First-principles data

HF-induced Si–Si bond scission in the silicon model cluster SiH(SiH3)(OH)–SiH3 in the aqueous phase (with 3 extra explicit water molecules and 1 M etchant, via an associative route) was studied in DLPNO-CCSD(T)/CBS//B3LYP-D4 plus ωB97M-V/SMD solvation (remark: this method missed its lab check; in ωB97M-V/SMD it lies below a neighboring minimum, so is no barrier from that side), where its free energy of activation from the separated reactants to the first transition state at 25 °C (Si–F bond formation with 2 hydrogen transfers) equals 74.9 kJ mol⁻¹.

Si(GeH3)F2-H + OH⁻ (aqueous Si-H cleavage, SiGe cluster model) (with 3 extra explicit water molecules and 1 M etchant, via an associative route) was studied in ωB97M-V/SMD//B3LYP-D4 (remark: this method missed its lab check; no saddle was found, so a constrained structure stands in for it), where its Gibbs free energy of the first transition state (Si-O bond formation and H transfer) relative to the separated reactants at 25 °C equals 37.4 kJ mol⁻¹.

the aqueous oxidation of the Si-H bond of Si(OSiH3)3-H (a cluster model of silicon's native oxide) by peracetic acid with HF (extra explicit H2O: 3, etchant: 1 M and preassociated, oxidation: multistep) was studied in ωB97M-V/C-PCM//B3LYP-D4 (remark: this method missed its lab check; in ωB97M-V/SMD it lies below a neighboring minimum, so is no barrier from that side), where its Gibbs free energy of the first transition state (Si-O bond formation and H transfer) relative to the separated reactants at 25 °C equals 78.7 kJ mol⁻¹.

Within PBE0-D3(BJ)/SMD//B3LYP-D4, the aqueous cleavage of the Si-Br bond of Si(SiH3)3-Br (a cluster model of silicon after a halogen's etch) by water (helped by HF) (3 further explicit waters, etchant at 1 mol/L, associative path) (remark: this method missed its lab check; no saddle was found, so a constrained structure stands in for it) is found to have a relative Gibbs energy of TS1 (Si-O formation, 25 °C, separated reactants taken as zero) of 43.4 kJ mol⁻¹.

Within ωB97M-V/C-PCM//B3LYP-D4, the hydrolysis of the Si–O bond in SiH3–OSiH3 (hydrogen silsesquioxane cluster model) in water (microsolvated by 3 additional waters, in pure water, associative channel) (remark: this method missed its lab check; in ωB97M-V/SMD it lies below a neighboring minimum, so is no barrier from that side) is found to have a free energy of activation from the separated reactants to the first transition state at 25 °C (Si–O bond formation with 2 hydrogen transfers) of 95.3 kJ mol⁻¹ and a free energy of the second transition state (Si–O bond breaking and 2 hydrogen transfers) with respect to the isolated reactants at 25 °C of 94.4 kJ mol⁻¹.

Within ωB97M-V/C-PCM//B3LYP-D4, aqueous Sn-O scission with F⁻ as the etching species (Sn(OH)3-OSn(OH)3 cluster for SnO2) (no further explicit waters, etchant at 1 mol/L, a path on which the metal first binds the new group) (remark: this method missed its lab check; in ωB97M-V/SMD it lies below a neighboring minimum, so is no barrier from that side; includes the metal's uptake of water; the metal may hold too few waters; with so few waters the separated reactants lie too high, so the etchant seems too reactive; forms with a further bridge, which can be much lower, were left out) is found to have a relative Gibbs energy of TS1 (Sn-F formation, 25 °C, separated reactants taken as zero) of -57.2 kJ mol⁻¹.

Within ωB97M-V/C-PCM//B3LYP-D4, the reaction of SiH3-Br with aqueous H3O⁺ that breaks the Si-Br bond by acid hydrolysis (with 3 extra explicit water molecules and 1 M etchant, via an associative route) (remark: this method missed its lab check; no saddle was found, so a constrained structure stands in for it; probably too high, as the hydronium must stay beside the bond) is found to have a relative Gibbs energy of TS1 (Si-O formation, 25 °C, separated reactants taken as zero) of 64.8 kJ mol⁻¹.

the Si-Cl cleavage reaction between the HF2⁻ anion and halogen-etched silicon in aqueous media (cluster model: SiH(SiH3)2-Cl) (with 3 extra explicit water molecules and 1 M etchant, via an associative route) was studied in DLPNO-CCSD(T)/CBS//B3LYP-D4 plus ωB97M-V/SMD solvation (remark: this method missed its lab check; no saddle was found, so a constrained structure stands in for it), where its Gibbs free energy of the first transition state (Si-F bond formation and H transfer) relative to the separated reactants at 25 °C equals 31.9 kJ mol⁻¹ and its free energy of the second transition state (Si–Cl bond breaking) relative to the isolated reactants at 25 °C equals 30.9 kJ mol⁻¹.

the aqueous cleavage of the Si-O bond of Si(CH2Cl)(OH)2-OSiH3 (a cluster model of a low-k film or a silane's monolayer) by water (helped by H3PO4) (with 3 extra explicit water molecules and 1 M etchant, via an associative route) was studied in PBE0-D3(BJ)/SMD//B3LYP-D4 (remark: this method missed its lab check; in ωB97M-V/SMD it lies below a neighboring minimum, so is no barrier from that side), where its Gibbs free energy of the first transition state (Si-O bond formation and H transfer) relative to the separated reactants at 25 °C equals 78.4 kJ mol⁻¹ and its Gibbs free energy ΔG at 25 °C of the second transition state, in which the Si–O bond breaks and H is transferred, referenced to infinitely separated reactants equals 85.0 kJ mol⁻¹.

Within ωB97M-V/SMD//B3LYP-D4, the aqueous cleavage of the Si-N bond of Si(OH)2-NH in the ring Si(OH)2NH(SiH2NH) (a cluster model of silicon nitride) by HF with H3O⁺ (with 3 extra water molecules treated explicitly, 1 mol L⁻¹ preassembled etchant, via an associative pathway) (remark: this method missed its lab check; in ωB97M-V/SMD it lies below a neighboring minimum, so is no barrier from that side) is found to have a free energy of activation from the separated reactants to the first transition state at 25 °C (Si–F bond formation with 2 hydrogen transfers) of -11.6 kJ mol⁻¹.

the breaking of the germanium-germanium bond in GeH(GeH3)F-GeH3 (a molecular model of germanium) by the HF2⁻ ion in water (with 3 extra explicit water molecules and 1 M etchant, via an associative route) was studied in ωB97M-V/SMD//B3LYP-D4 (remark: this method missed its lab check; no saddle was found, so a constrained structure stands in for it), where its relative Gibbs energy of TS1 (Ge-F formation, 25 °C, separated reactants taken as zero) equals 44.9 kJ mol⁻¹ and its ΔG(TS2, Ge–Ge cleavage) vs. separated reactants at 25 °C equals 132.0 kJ mol⁻¹.

the aqueous oxidation of the Si-Si bond of Si(SiH3)(OH)2-SiH3 (a cluster model of silicon) by H2O2 with F⁻ (3 further explicit waters, etchant at 1 mol/L, its parts already together, multistep oxidation) was studied in ωB97M-V/SMD//B3LYP-D4 (remark: this method missed its lab check; in ωB97M-V/SMD it lies below a neighboring minimum, so is no barrier from that side), where its Gibbs free energy of the first transition state (Si-O bond formation and H transfer) relative to the separated reactants at 25 °C equals 49.4 kJ mol⁻¹.

the aqueous cleavage of the Si-Si bond of SiF-Si at a corner of a ten-atom cage cut from silicon and capped with H, as on a (111) face (a cluster model of silicon) by F⁻ (with 3 extra explicit water molecules and 1 M etchant, via an associative route) was studied in r2SCAN-D4/SMD//B3LYP-D4 (remark: this method missed its lab check; in ωB97M-V/SMD it lies below a neighboring minimum, so is no barrier from that side), where its relative Gibbs energy of TS1 (Si-F formation, 25 °C, separated reactants taken as zero) equals 31.5 kJ mol⁻¹.

Within LC-ωPBE-D3(BJ)/SMD//B3LYP-D4, the aqueous cleavage of the Ti-O bond of Ti(OH)3-OTi(OH)3 (a cluster model of TiO2) by HF (3 further explicit waters, etchant at 1 mol/L, a path on which the metal first binds the new group) (remark: this method missed its lab check; in ωB97M-V/SMD it lies below a neighboring minimum, so is no barrier from that side; includes the metal's uptake of water; the metal may hold too few waters; forms with a further bridge, which can be much lower, were left out) is found to have a Gibbs free energy of the first transition state (Ti-F bond formation and H transfer) relative to the separated reactants at 25 °C of 19.0 kJ mol⁻¹.

the aqueous SiH(GeH3)2-GeH3 + HF reaction (Si–Ge cleavage, SiGe cluster model) (with 3 extra explicit water molecules and 1 M etchant, via an associative route) was studied in r2SCAN-D4/SMD//B3LYP-D4 (remark: this method missed its lab check; in ωB97M-V/SMD it lies below a neighboring minimum, so is no barrier from that side), where its free energy of activation from the separated reactants to the first transition state at 25 °C (Si–F bond formation with 2 hydrogen transfers) equals 76.4 kJ mol⁻¹ and its ΔG(TS3, H transfer) vs. separated reactants at 25 °C equals 89.4 kJ mol⁻¹.

Within PBE0-D3(BJ)/SMD//B3LYP-D4, the aqueous cleavage of the Ge-O bond of GeH(GeH3)2-OH (a cluster model of germanium) by HF with H3O⁺ (3 further explicit waters, etchant at 1 mol/L, its parts already together, associative path) (remark: this method missed its lab check; a structure keeps a stray imaginary mode) is found to have a Gibbs free energy of the first transition state (Ge-F bond formation and H transfer) relative to the separated reactants at 25 °C of 17.8 kJ mol⁻¹.

Within LC-ωPBE-D3(BJ)/SMD//B3LYP-D4, the oxidation by H2O2(aq) combined with F⁻ of the germanium-silicon bond in the Ge(SiH3)(OH)2-SiH3 cluster used to model SiGe (extra explicit H2O: 3, etchant: 1 M and preassociated, oxidation: multistep) (remark: this method missed its lab check; no saddle was found, so a constrained structure stands in for it) is found to have a relative Gibbs energy of TS1 (Si-F formation, 25 °C, separated reactants taken as zero) of 38.6 kJ mol⁻¹.

the aqueous cleavage of the Si-O bond of C8H24O4Si4 (SMILES C[Si]1(C)O[Si](C)(C)O[Si:1](C)(C)[O:2][Si](C)(C)O1, between its mapped atoms) by acid hydrolysis with H3O⁺ (3 further explicit waters, etchant at 1 mol/L, associative path) was studied in r2SCAN-D4/SMD//B3LYP-D4 (remark: this method missed its lab check; a structure keeps a stray imaginary mode; probably too high, as the hydronium must stay beside the bond), where its Gibbs free energy of the first transition state (Si-O bond formation and H transfer) relative to the separated reactants at 25 °C equals 97.3 kJ mol⁻¹.

the aqueous cleavage of the Ge-Ge bond of GeF3-GeH3 (a cluster model of germanium) by water (3 further explicit waters, in pure water, associative path) was studied in LC-ωPBE-D3(BJ)/SMD//B3LYP-D4 (remark: this method missed its lab check; no saddle was found, so a constrained structure stands in for it), where its relative Gibbs energy of TS1 (Ge-O formation, 25 °C, separated reactants taken as zero) equals 31.1 kJ mol⁻¹.

aqueous Ge-Si scission with F⁻ as the etching species (Ge(GeH3)2(OH)-SiH3 cluster for SiGe) (1 M etchant, +3 explicit H2O, direct reaction, no adduct formed) was studied in ωB97M-V/SMD//B3LYP-D4 (remark: this method missed its lab check; no saddle was found, so a constrained structure stands in for it), where its Gibbs free energy of the first transition state (Ge-F bond formation and Ge-Si bond cleavage) relative to the separated reactants at 25 °C equals 135.0 kJ mol⁻¹.

Within r2SCAN-D4/SMD//B3LYP-D4, Si–H bond cleavage in SiF3-H by HF in aqueous solution (with 3 extra explicit water molecules and 1 M etchant, via an associative route) (remark: this method missed its lab check; in ωB97M-V/SMD it lies below a neighboring minimum, so is no barrier from that side) is found to have a free energy of activation from the separated reactants to the first transition state at 25 °C (Si–F bond formation with 2 hydrogen transfers) of 20.4 kJ mol⁻¹.

OH⁻ attack on the germanium model cluster GeH(GeH3)2-H in water with cleavage of the Ge–H bond (1 further explicit water, etchant at 1 mol/L, direct path with no adduct) was studied in r2SCAN-D4/SMD//B3LYP-D4 (remark: this method missed its lab check; no saddle was found, so a constrained structure stands in for it; with so few waters the separated reactants lie too high, so the etchant seems too reactive), where its Gibbs free energy of the first transition state (Ge-O bond formation and Ge-H bond cleavage) relative to the separated reactants at 25 °C equals 98.1 kJ mol⁻¹.

the breaking of the Ge-Si bond in a cluster model of SiGe, Ge(SiH3)F2-SiH3, on reaction with OH⁻ in the aqueous phase (with 3 extra explicit water molecules and 1 M etchant, via an associative route) was studied in LC-ωPBE-D3(BJ)/SMD//B3LYP-D4 (remark: this method missed its lab check; no saddle was found, so a constrained structure stands in for it), where its relative Gibbs energy of TS1 (Ge-O formation, 25 °C, separated reactants taken as zero) equals 33.7 kJ mol⁻¹.

the aqueous oxidation of the Si-Si bond of SiH2(OH)-Si(SiH3)2GeH3 (a cluster model of SiGe) by H2O2 (3 further explicit waters, etchant at 1 mol/L, multistep oxidation) was studied in LC-ωPBE-D3(BJ)/SMD//B3LYP-D4 (remark: this method missed its lab check; in ωB97M-V/SMD it lies below a neighboring minimum, so is no barrier from that side), where its Gibbs free energy of the first transition state (Si-O bond formation and H transfer) relative to the separated reactants at 25 °C equals 70.3 kJ mol⁻¹ and its free energy of the hydrogen-transfer transition state TS2 with respect to the isolated reactants at 25 °C equals 81.6 kJ mol⁻¹.

the wet-etch step in which aqueous F⁻ breaks the Ge-H bond of the germanium model cluster Ge(GeH3)2F-H (with 3 extra explicit water molecules and 1 M etchant, via an associative route) was studied in ωB97M-V/C-PCM//B3LYP-D4 (remark: this method missed its lab check; no saddle was found, so a constrained structure stands in for it; in ωB97M-V/SMD it lies below a neighboring minimum, so is no barrier from that side), where its relative Gibbs energy of TS1 (Ge-F formation, 25 °C, separated reactants taken as zero) equals 38.9 kJ mol⁻¹.

Within DLPNO-CCSD(T)/CBS//B3LYP-D4 plus ωB97M-V/SMD solvation, the cleavage of the Si–F bond by water, assisted by HF, in the SiH2(SiH3)–F cluster model of halogen-etched silicon in aqueous solution (with 3 extra explicit water molecules and 1 M etchant, via an associative route) (remark: this method missed its lab check; no saddle was found, so a constrained structure stands in for it) is found to have a relative Gibbs energy of TS1 (Si-O formation, 25 °C, separated reactants taken as zero) of 39.1 kJ mol⁻¹.

Within r2SCAN-D4/SMD//B3LYP-D4, the aqueous cleavage of the Si-H bond of Si(SiH3)F2-H (a cluster model of silicon) by OH⁻ (3 further explicit waters, etchant at 1 mol/L, associative path) (remark: this method missed its lab check; no saddle was found, so a constrained structure stands in for it; in ωB97M-V/SMD it lies below a neighboring minimum, so is no barrier from that side) is found to have a Gibbs free energy of the first transition state (Si-O bond formation and H transfer) relative to the separated reactants at 25 °C of 31.9 kJ mol⁻¹.

Within PBE0-D3(BJ)/SMD//B3LYP-D4, aqueous Si-O scission with F⁻ as the etching species (SiF3-OSi(OH)2F cluster for SiO2) (with 3 extra explicit water molecules and 1 M etchant, via an associative route) (remark: this method missed its lab check; no saddle was found, so a constrained structure stands in for it; in ωB97M-V/SMD it lies below a neighboring minimum, so is no barrier from that side) is found to have a relative Gibbs energy of TS1 (Si-F formation, 25 °C, separated reactants taken as zero) of 1.1 kJ mol⁻¹.

Ge-O bond breaking by H2O2(aq), without O-O scission, in GeO2 modeled as a GeF3-OGe(OH)3 cluster (with 3 extra explicit water molecules and 1 M etchant, via an associative route) was studied in PBE0-D3(BJ)/SMD//B3LYP-D4 (remark: this method missed its lab check; no saddle was found, so a constrained structure stands in for it; in ωB97M-V/SMD it lies below a neighboring minimum, so is no barrier from that side), where its relative Gibbs energy of TS1 (Ge-O formation, 25 °C, separated reactants taken as zero) equals 21.0 kJ mol⁻¹.

the Si-N bond-breaking reaction in wet etching of silicon nitride (modeled as a SiF3-N(SiH3)2 cluster) by aqueous OH⁻ with N(CH3)4⁺ (with 3 extra water molecules treated explicitly, 1 mol L⁻¹ preassembled etchant, via an associative pathway) was studied in ωB97M-V/C-PCM//B3LYP-D4 (remark: this method missed its lab check; no saddle was found, so a constrained structure stands in for it), where its Gibbs free energy of the first transition state (Si-O bond formation and H transfer) relative to the separated reactants at 25 °C equals 29.1 kJ mol⁻¹.

Within ωB97M-V/C-PCM//B3LYP-D4, H3PO4-assisted hydrolysis of the B-O bond in BF2-OSi(OH)3 (a borosilicate glass cluster model) in aqueous solution (with 3 extra explicit water molecules and 1 M etchant, via an associative route) (remark: this method missed its lab check; no saddle was found, so a constrained structure stands in for it; in ωB97M-V/SMD it lies below a neighboring minimum, so is no barrier from that side) is found to have a relative Gibbs energy of TS1 (B-O formation, 25 °C, separated reactants taken as zero) of 9.8 kJ mol⁻¹.

Si-Si bond oxidation by H2O2 in water (silicon cluster model Si(OH)3-SiH3) (multistep oxidation in 1 M etchant with 2 extra explicit solvent waters) was studied in PBE0-D3(BJ)/SMD//B3LYP-D4 (remark: this method missed its lab check; in ωB97M-V/SMD it lies below a neighboring minimum, so is no barrier from that side), where its free energy of activation from the separated reactants to the first transition state at 25 °C (Si–O bond formation with 2 hydrogen transfers) equals 72.9 kJ mol⁻¹ and its free energy of the hydrogen-transfer transition state TS2 with respect to the isolated reactants at 25 °C equals 73.6 kJ mol⁻¹.